Calculated properties

1. tetragonal BaWSb2 [I4/mmm]: RPBE density of states N(E) averaged over approximately EF ± 0.2 eV 0.465 states/eV per atom
2. monoclinic Tc2N3F3 [C2]: DFT (PBE) (remark: doubtful) density of states N(E) averaged over approximately EF ± 0.2 eV 0.119 states/eV per atom